First-principles data

Task: estimate the r2SCAN+D4 result for monoclinic HfMo6S14Cl12 (C2/m).
Answer: average volume per atom 23.9 Å3/atom

Task: estimate the r2SCAN+rVV10 result for tetragonal Cs2InBr5 (P4/mmm).
Answer: average volume per atom 39.7 Å3/atom